First-principles data

PdW/a-Al₂O₃ gate stack / r²SCAN (remark: a learned potential made the glass; this method failed a lab check: effective work function on HfO₂) / effective work function: 4.548 eV
crystalline CdTi on amorphous HfO2 with 2 O/nm² between them / r²SCAN (remark: a learned potential made the glass; this method failed its lab check) / effective work function: 3.790 eV
crystalline Mo3Ta on amorphous ZrO2 with 7 O/nm² between them / r²SCAN (remark: a learned potential made the glass; this method failed its lab check) / effective work function: 3.962 eV
Sn₃Ti/a-ZrO₂ gate stack / r²SCAN (remark: a learned potential made the glass; this method failed a lab check: effective work function on HfO₂) / effective work function: 4.076 eV
W₃La/a-HfO₂ gate stack / r²SCAN (remark: a learned potential made the glass; this method failed a lab check: effective work function on HfO₂) / effective work function: 3.334 eV
crystalline HfWC₂/a-HfO₂ gate stack / r²SCAN (remark: a learned potential made the glass; this method failed its lab check) / effective work function: 3.966 eV
largely disordered BeHf on amorphous ZrO2 / r²SCAN (remark: a learned potential made the glass; this method failed its lab check) / effective work function: 3.625 eV
crystalline hafnium/a-HfSiO₄ gate stack / r²SCAN (remark: a learned potential made the glass; this method failed its lab check) / effective work function: 3.884 eV
AuW/a-HfO₂ gate stack / r²SCAN (remark: a learned potential made the glass; this method failed a lab check: effective work function on HfO₂) / effective work function: 4.493 eV
crystalline VW/a-Al₂O₃ gate stack, with 4.5 O/nm² at the interface / r²SCAN (remark: a learned potential made the glass; this method failed its lab check) / effective work function: 4.406 eV
crystalline Al on amorphous HfSiO4 / r²SCAN (remark: a learned potential made the glass; this method failed its lab check) / effective work function: 4.092 eV
PtSr/a-HfSiO₄ gate stack / r²SCAN (remark: a learned potential made the glass; this method failed a lab check: effective work function on HfO₂) / effective work function: 3.738 eV
crystalline HfAlN2 on amorphous ZrO2 with 7 O/nm² between them / r²SCAN (remark: a learned potential made the glass; this method failed its lab check) / effective work function: 5.367 eV
Nb₃Ru/a-ZrO₂ gate stack / r²SCAN (remark: a learned potential made the glass; this method failed a lab check: effective work function on HfO₂) / effective work function: 3.910 eV
crystalline niobium carbide/a-ZrO₂ gate stack, with 2 O/nm² at the interface / r²SCAN (remark: a learned potential made the glass; this method failed its lab check) / effective work function: 4.720 eV
crystalline Ta3AlC4 on amorphous ZrO2 / r²SCAN (remark: a learned potential made the glass; this method failed its lab check) / effective work function: 3.775 eV